cubic Y2O3, (O_i + Si_Y) complex, Y site (6 × O, 2.25–2.33 Å), q = -1 / r²SCAN / net Bader charge of one yttrium atom located 3.8 Å from the centre of the defect: 2.21 e / net Bader charge of one yttrium atom located 4.5 Å from the centre of the defect: 2.20 e / net Bader charge of one yttrium atom located 4.6 Å from the centre of the defect: 2.20 e
gas-phase abstraction from RuCl4 by atomic hydrogen to form RuCl3 and HCl / PW6B95-D3(BJ)//ωB97X-D3(BJ) (remark: the same calculation in ωB97M-V missed its lab check on transition metals' reaction enthalpies; a ground state's spin is unsure) / ΔH of reaction at 298 K: -183.5 kJ/mol
CoSi2 (space group #225), CaF2-type, (110) biaxial tension, equal in-plane strains, zero out-of-plane normal stress / RPBE / mean in-plane true stress σ∥ (biaxial ε = 0.8%): 2.13 GPa / mean in-plane true stress σ∥ (biaxial ε = 2%): 4.78 GPa / mean in-plane true stress σ∥ (biaxial ε = 4%): 7.68 GPa
bare monoclinic HfO2(-111), ordered monolayer of the sulfonic acid C4H10O3S (R-SO3H → RSO3* + H*, R = butyl, H* on a surface anion), 2.29 molecules per nm², 1 per cell / rev-vdW-DF2 (remark: this kind of calculation missed its lab check; such changes were mostly too negative) / vacuum level shift ΔE_vac on coating, excluding band bending: -1.34 eV
amorphous In-Ga-Zn oxide (In:Ga:Zn = 3:1:2), O atom (bonded to 2 In, 1 Ga and 1 Zn; 3.11 Å from the defect) at an O vacancy (charge 0; the missing O was bonded to 3 In; nearest metals In at 1.8 Å, In at 1.8 Å, In at 2.1 Å, Ga at 3.6 Å and Zn at 3.7 Å) / HSE06 on r²SCAN geometries (remark: such values missed their lab check; a learned potential made the glass) / C_Q (e²qQ/h) of ¹⁷O: 4.07 MHz
(10-14) facet of MgCl2, reaction Mg* + NH3(g) → Mg(NH3)* at a top Mg atom (originally bonded to 5 Cl), lateral cell area of 1.56 nm² / rev-vdW-DF2//r²SCAN+rVV10 (remark: not checked against measurements) / ligand-uptake reaction energy: -1.05 eV
Al(CH3)Cl* dissociation into AlCl* and CH3* on the Al/Rh-terminated RhAl(110) surface / RPBE//rev-vdW-DF2 (remark: this method puts whole depositions too far uphill) / ΔE_rxn (species adsorbed separately): 0.16 eV
one Zn atom on free-standing monolayer h-BN with a single B vacancy whose 3 rim atoms are replaced by O, where it lands, in a periodic sheet of 71 atoms / HSE06+rVV10 on r²SCAN+rVV10 geometries / highest occupied eigenvalue aligned to the electrostatic vacuum potential on the atom's side: -5.84 eV / lowest unoccupied level relative to vacuum on the atom side: -1.13 eV
gaseous RuOF4, name: tetrafluorooxoruthenium / PBE0-D3(BJ)//ωB97X-D3(BJ) (remark: not checked against measurements) / vertical ionization energy: 12.03 eV / AIE: 11.84 eV / VEA: 3.37 eV
NH2 on Cl/Mo(110) at an Cl precoverage of 5.3 atoms/nm², simulation cell of 1.12 nm² in the surface plane / r²SCAN+rVV10//rev-vdW-DF2 (remark: the same calculation in rev-vdW-DF2 missed its lab check on clean surfaces) / formation energy w.r.t. NH3(g) + H2(g): -0.99 eV / change in adsorption energy relative to the clean surface (positive = weaker binding): 0.32 eV
protonolysis channel of the gas-phase WF6 + CH3CH(CH3)OH reaction leading to W(CH3CH(CH3)O)F5 + HF / ωB97M-V//ωB97X-D3(BJ) / Eckart tunneling coefficient of the highest-lying transition state at 100 °C: 1.1 / Eckart tunneling coefficient of the highest-lying transition state at 200 °C: 1.1 / Eckart tunneling coefficient of the highest-lying transition state at 300 °C: 1 / Eckart tunneling coefficient of the highest-lying transition state at 400 °C: 1
the gas-phase reaction OCHNCO → HCO + NCO / r²SCAN+rVV10//PBE0-D3(BJ) (remark: not checked against measurements) / molar reaction enthalpy at 298 K: 385.8 kJ/mol
amorphous In-Ga-Zn-O (In:Ga:Zn = 3:1:1), O atom (bonded to 2 In, 1 Ga and 1 Zn; 4.00 Å from the defect) at interstitial H (charge -1; as a hydroxyl; nearest metals In at 2.4 Å, In at 2.5 Å, In at 2.9 Å, Ga at 2.9 Å and Ga at 3.3 Å) / r²SCAN (remark: such values missed their lab check; a learned potential made the glass; metals trap two of the electrons, and in HSE06 such forms are almost never as stable as charge +1) / C_Q (e²qQ/h) of ¹⁷O: 2.37 MHz / electric-field-gradient (EFG) asymmetry η: 0.80
diamond cubic Si, (Li_i + In_Si) complex, charge state 0 / r²SCAN (remark: such values missed their lab check; one k-point can split like atoms by about 0.3 eV; the frozen core may make Si's shifts 10 to 20% too large) / mean initial-state Si 2p binding energy shift of 3 atoms at 2.4 Å from the defect centre, relative to the pristine crystal: -0.33 eV / mean initial-state Si 2p binding energy shift of 3 atoms at 3.2 Å from the defect centre, relative to the pristine crystal: 0.16 eV / initial-state ΔEB(Si 2p), defective minus perfect crystal, for a single atom 3.7 Å from the defect centre (lower signed value of 2 site types there): -0.40 eV / average initial-state Si 2p core-level shift (CLS, binding-energy scale) from pristine bulk for 3 atoms in the shell 3.7 Å from the defect center, higher in value of the shell's 2 environments: 0.20 eV / initial-state Si 2p core-level binding energy shift relative to the pristine crystal for an atom 4.0 Å from the defect center: -0.05 eV / mean initial-state Si 2p binding energy shift of 3 atoms at 4.8 Å from the defect centre, relative to the pristine crystal: -0.09 eV
amorphous In-Ga-Zn oxide (In:Ga:Zn = 1:1:2), O atom (bonded to 1 In and 3 Zn; 3.50 Å from the defect) at interstitial H (charge -1; as a hydroxyl; nearest metals Ga at 2.4 Å, In at 2.7 Å, In at 2.8 Å, Zn at 3.0 Å and In at 3.0 Å) / r²SCAN (remark: not checked against measurements; a learned potential made the glass; it may ionize in a larger cell; metals trap two of the electrons, and in HSE06 such forms are almost never as stable as charge +1; includes a lasting rearrangement of the glass; without the cell's charged background, about 0.2 eV higher per unit of positive charge; with the core hole its sign may differ) / initial-state ΔBE(O 1s) vs. the O mean in the defect-free film: 0.47 eV / O 1s binding energy shift in the initial-state approximation, relative to the same atom without the defect: 0.10 eV
dissociative ionization of gaseous SiCl2(C2H4) by electron impact to give rearranged SiCl(C2H4)⁺, neutral Cl and 2 outgoing electrons / CCSD(T)//ωB97X-D3(BJ) (remark: not checked against measurements) / thermodynamic energy threshold E_thr at 0 K: 11.76 eV
wurtzite AlN with Sc on 33.3% of the cation sites, with the dopants confined to every second basal plane, stress-free, Al32Sc16N48 cell / r²SCAN+rVV10 / average AIM (Bader) charge of Sc: 1.87 e / average AIM (Bader) charge of Al: 2.49 e / average AIM (Bader) charge of N: -2.28 e
Si-site Ti at the (131) twin boundary in the C54 phase of TiSi2, one antisite atom per 0.73 nm², with a the shortest axis and c the longest / r²SCAN (remark: not checked against measurements) / solute segregation energy to the energetically preferred site from a substitutional site in bulk TiSi2 (negative if bound): -0.99 eV
gaseous ScI, name: scandium monoiodide / binary-encounter-Bethe (BEB) theory on Hartree-Fock orbitals with an ωB97M-V threshold (remark: not checked against measurements; Hartree-Fock's electronic state may differ from DFT's; a ground state's spin is unsure) / total ionization cross section at an incident electron energy of 50 eV: 10.7 Å² / total ionization cross section at an incident electron energy of 70 eV: 10.3 Å² / total ionization cross section at an incident electron energy of 100 eV: 9.24 Å² / total ionization cross section at an incident electron energy of 200 eV: 6.67 Å² / total ionization cross section at an incident electron energy of 500 eV: 3.69 Å² / total ionization cross section at an incident electron energy of 1000 eV: 2.19 Å²
the (10-15)[1-210] symmetric tilt grain boundary in hcp Re / LAK + Landauer transport (remark: the same calculation in r2SCAN missed its lab check; may depend on the cell's size) / RA: 1.24 fΩ m² / electron reflection coefficient R (mean): 63.4 % / Landauer conductance per unit cross-sectional area: 0.5110 ×10¹⁵ S/m²
dissociation of gaseous Ga(NH2)2 into Ga(NH2) and NH2 / ωB97M-V//ωB97X-D3(BJ) (remark: not checked against measurements) / bond dissociation energy (BDE) at 0 K: 1.56 eV
Pd (space group #225), 1/2⟨110⟩ dislocation with its line perpendicular to the Burgers vector, Burgers vector b = 1/2⟨110⟩, line direction ξ = ⟨112⟩, glide on (111), dipole supercell, d_core–core = 24 Å / PBEsol (remark: not checked against measurements) / E_core + Eel per unit length of dislocation: 0.735 eV/Å / coefficient of ln(R/rc) in the elastic energy per unit length: 0.354 eV/Å / excess volume per unit length of dislocation line: 3.2 Å³/Å
the gas-phase dissociative electron attachment e⁻ + Hf(NH2)2(NMe2)2 → Hf(NH2)(NMe2)2⁻ + NH2 / ωB97M-V//ωB97X-D3(BJ) (remark: not checked against measurements) / thermodynamic energy threshold E_thr at 0 K: 4.48 eV
NiSi2 (space group #225), substrate-free layer, 1.24 nm thick, parallel to the (111) plane, atomic layers: 12, termination: Si on Ni (both surfaces), as-cut outer layer spacing: 0.78 Å, adsorbate: F (ordered, top surface), coverage: 8 atoms/nm², temperature: 300 K, current direction: [1-21] / PBEsol on rescaled r²SCAN geometries (remark: not checked against measurements) / ballistic conductance per unit width at E − EF = -0.2 eV: 8.13 G₀/nm / ballistic conductance per unit width at E − EF = -0.1 eV: 7.91 G₀/nm / ballistic conductance per unit width at E − EF = +0.1 eV: 8.01 G₀/nm / ballistic conductance per unit width at E − EF = +0.2 eV: 8.62 G₀/nm